Within vdW-DF-cx, AlCdSbSe (R3m, rhombohedral) is found to have a theoretical band gap of 0.5 eV.

Zn5Be2S7 (R3m, rhombohedral) was studied in r²SCAN, where its electron effective mass equals 0.27 electron masses.

Within HSE06+D3, C6H12Se2 (P-1, triclinic) is found to have a theoretical smallest direct gap of 2.920 eV.

Within HSE06, Ba3Ge4 (Cmmm) (-1.5% biaxial strain in the (001) plane) is found to have a theoretical band gap of 0.3 eV.

Within PBEsol, Fe2Ba3GeO9 (P-3m1, trigonal) is found to have a magnetic moment of 0.5 μB per atom.

Within PET-MAD-S 1.6+D3(BJ) (machine-learned potential), ordered GaI0.5Br0.5 (C2/m, monoclinic) (ε_biax = -1.6% in the (001) plane) is found to have a volume of 33 Å³ per atom.

Within vdW-DF2, Al4CuCo5 (P4/mmm, tetragonal) (at a pressure of 10 GPa) is found to have a magnetic moment of 0.0 μB per atom.

Within SCAN, TaRe2Ga (P4/mmm) is found to have a density of states within about 0.2 eV of the Fermi level of 0.706 states/eV per atom and a mean Fermi velocity of 4.868 10⁵ m/s.

Ti12CO3N2 (Cmm2) (at 10 GPa) was studied in r²SCAN, where its volume equals 12 Å³ per atom.

Ag7Ni (C2/m) was studied in PBEsol, where its elastic Debye temperature equals 245.2 K.

WTl3O3F3 (R3, rhombohedral) (at a pressure of 8 GPa) was studied in DD-r2SCANH, where its theoretical smallest direct gap equals 4.612 eV.

AcLaTl2Te3Se (C2/m) (+1% biaxial strain in the (001) plane, other dimensions held) was studied in HSE06, where its electron effective mass equals 0.67 electron masses.

ordered CuSr0.5Ca0.5MgSiN3 (C2, monoclinic) was studied in HSE06 (remark: doubtful), where its hole mass (harmonic mean over directions) equals 7.748 m_e.

BiScH2ClI3 (P3m1, trigonal) was studied in LDA, where its hole mass (harmonic mean over directions) equals 0.150 m_e.

La4Y3AlO12 (P-1) (+1.2% biaxial strain in the (100) plane) was studied in evGW@r2SCAN, where its theoretical band gap equals 7.8 eV.

Within r²SCAN, In3Au4Sb (Cmmm, orthorhombic) is found to have a density of states within about 0.4 eV of the Fermi level of 0.397 states/eV per atom.